DFT results

formula & case & functional & remark & result \\
\hline
Si substituting for Co at the coincidence interface of B20 CoSi(001) with bcc Ta(110) & substituting on the most compressed Co site, one antisite atom per 1.15 nm², matched at 6:15 surface cells, rotated by 1°, Ta strained by 2.7% and -3.2% & r2SCAN & not checked against measurements; an idealized interface, with no sites tried inside the Ta; r2SCAN probably overstates its magnetism; the host has moments that may be an artifact; the interface was relaxed in a higher electronic state & energy of the segregated solute minus that of the solute on a substitutional site in bulk CoSi -0.30 eV \\
Si substituting for Co at the coincidence interface of B20 CoSi(001) with two sheets of graphene & 0.77 nm² per antisite atom, surface-cell ratio 4:15, rotation angle 15°, 0.8% and -3% strain applied to graphene & r2SCAN+rVV10 & not checked against measurements; an idealized interface, with no sites tried inside the graphene; r2SCAN probably overstates its magnetism; may not be fully relaxed; the host has moments that may be an artifact; the interface was relaxed in a higher electronic state & energy of the solute at its most stable segregation site minus that on a substitutional site in bulk CoSi -2.00 eV \\